## KMg(CO3)(HCO3) (P1, No. 1)
PBE0 results
E_f: -1.78 eV/atom

## LuSc3(BO3)4 (R32)
r2SCAN meta-GGA results
E_f: -3.26 eV/atom